DFT results

Crystal  Space group  Case  Functional  Mean atomic volume [Å³/atom]
tetragonal Ni₃Co₄Ga  P4/mmm  -  DFT-PBEsol  10.7
orthorhombic HfZr₃SiC₂  Cmcm  -  DFT-PBEsol  15.6
orthorhombic AgCrF₅  Immm  NM calculation  DFT-PBEsol  14.5
C2H4S2  Pna21  at 3 GPa  HSE06+D3  11.5